Simulation summary

When Ba10La2Cu3O6N6 (Immm) is calculated with PBEsol, the surface energy of the lowest termination of the easiest face is 0.25 J/m². We ran r2SCAN on trigonal Sr₆Mn₂TiGe₃O₁₈ (P3m1, trigonal) and found that its volume is 11 Å³/atom. When triclinic AgSc₁₅O₁₆(SeO₃)₈ (P1, triclinic) is calculated with r2SCAN (remark: the magnetic order is undecided), the largest atomic moment is 0.72 μB, the magnetisation is 0.03 T and the lead of parallel spins over the best other order is 0.0 meV per magnetic atom. When triclinic LiMgSn₂Ta₃WO₁₆ (P1, triclinic) is calculated with HSE06, the calculated band gap is 4.2 eV. When Mn4GaSe8 (F-43m) is calculated with r2SCAN+rVV10, the largest atomic moment is 3.76 μB, the magnetisation is 0.62 T, the size of the spin polarisation at Fermi level is 93 % and the lead of parallel spins over the best other order is 31 meV per magnetic atom. When a (150)-oriented tungsten aluminum boride MAB phase surface is calculated with r2SCAN, the work function is 4.6 eV. When rhombohedral ZnBe₄PoTe₄ (R3m, rhombohedral) is calculated with r2SCAN, the volume is 24 Å³/atom. We ran r2SCAN on a (001)-oriented orthorhombic W₂AlB₂ surface (Pmmn, orthorhombic) and found that its surface energy is 2.0 J/m2. We ran r2SCAN on scheelite-type neodymium tantalate and found that its formation energy is -3.5 eV/atom. When the (113) surface of Li2TlMgSbSe4 (Cm) is calculated with r2SCAN+rVV10, the surface energy is 0.4 J/m2. When orthorhombic Zn₂Al₃Sb₃Te₂ (Cmc2₁, orthorhombic) is calculated with r2SCAN+rVV10, the calculated least direct gap is 1.61 eV. When Th3Ir4Si4 (Immm) is calculated with r2SCAN, the net magnetic moment is 0.0 μB/atom.